DFT results

Within r²SCAN+rVV10, NaIn4As3 (P-3m1) is found to have an E_f of -0.29 eV atom⁻¹. trigonal Cr₃MoC₂ (#164) was studied in r²SCAN, where its E_f equals 0.02 eV atom⁻¹. cubic ZrK₂Rb₂Po₄ (#195) was studied in r²SCAN, where its E_f equals -1.06 eV atom⁻¹. tetragonal Mn₅Ta₄Li₆H₃₀ (#82) was studied in r²SCAN, where its E_f equals -0.23 eV atom⁻¹. Ni3Sc2O6 (C2/m) was studied in r²SCAN+U, where its E_f equals -2.39 eV atom⁻¹. monoclinic Mn₈CaO₁₆ (#7) was studied in r²SCAN+U, where its E_f equals -2.02 eV atom⁻¹. hexagonal ZnSeF₆ (#186) was studied in r²SCAN+rVV10, where its E_f equals -2.04 eV atom⁻¹. monoclinic Zr₃Sb₂O₁₀ (#7) was studied in r²SCAN, where its E_f equals -2.78 eV atom⁻¹. Nb4Fe4Ge3Si4 (I4/mmm) was studied in r²SCAN, where its E_f equals -0.41 eV atom⁻¹. Within r²SCAN+rVV10, rhombohedral Bi₂Sb₂S₃ (#166) is found to have an E_f of -0.29 eV atom⁻¹. Within r²SCAN+rVV10, rhombohedral AlScCO (#166) is found to have an E_f of -1.95 eV atom⁻¹. triclinic EuCs₂O₂ (#2) was studied in r²SCAN, where its E_f equals -1.98 eV atom⁻¹. monoclinic Sn₂ZrO₄ (#12) was studied in r²SCAN+rVV10, where its E_f equals -2.17 eV atom⁻¹. Within r²SCAN, tetragonal InSc₃LaN₅ (#99) is found to have an E_f of -1.29 eV atom⁻¹. pyrite-type OsSe₂ was studied in r²SCAN+rVV10, where its E_f equals -0.29 eV atom⁻¹. In experiments on OsSe2 (Pa-3), the formation enthalpy is -120.1 kJ/mol (298.15 K). Within r²SCAN, monoclinic NbO₂ (#14) (spin polarization neglected) is found to have an E_f of -2.75 eV atom⁻¹. In the lab, NbO2 (I41/a) shows a formation enthalpy of -795 kJ/mol, or -2.747 eV/atom (298 K). Ti2Ni4P3 (Pm) was studied in r²SCAN+rVV10, where its E_f equals -0.95 eV atom⁻¹. monoclinic NiSb₃O₆ (#13) was studied in r²SCAN+U+rVV10, where its E_f equals -1.43 eV atom⁻¹. Within r²SCAN, Mn3CuC (Pm-3m) is found to have an E_f of -0.02 eV atom⁻¹. Sc(IO3)(SeO4) (P1) was studied in r²SCAN, where its E_f equals -1.36 eV atom⁻¹. Within HSE, orthorhombic CoCsO₂ (#19) is found to have an E_f of -1.39 eV atom⁻¹. triclinic In₂CoCuSe₅ (#1) was studied in r²SCAN+rVV10, where its E_f equals -0.48 eV atom⁻¹. hexagonal Mo₂YN₃ (#189) was studied in r²SCAN, where its E_f equals -1.00 eV atom⁻¹. hexagonal CoFe₃Hf₂ (#194) was studied in revTPSS, where its E_f equals -0.33 eV atom⁻¹. tetragonal AuKSe₂ (#127) was studied in r²SCAN+rVV10, where its E_f equals -0.68 eV atom⁻¹. Within r²SCAN+rVV10, PO (Cmce) is found to have an E_f of -1.17 eV atom⁻¹. rock-salt ZrN (#225) was studied in r²SCAN, where its E_f equals -1.94 eV atom⁻¹. Measurements on it find a formation enthalpy of -87 kcal/mol, or -1.89 eV/atom (298 K). Within r²SCAN+U, rhombohedral Fe₂Zn₇O₁₀ (#160) is found to have an E_f of -1.68 eV atom⁻¹. Within r²SCAN, CoFe2GeTe2 (R3m) is found to have an E_f of -0.10 eV atom⁻¹. monoclinic MoRb₄S₅ (#4) was studied in r²SCAN, where its E_f equals -1.13 eV atom⁻¹. orthorhombic Cs₆TeS (#44) was studied in r²SCAN+rVV10, where its E_f equals -0.88 eV atom⁻¹. Within r²SCAN, monoclinic HfPdBi₂O₆ (#14) is found to have an E_f of -1.89 eV atom⁻¹.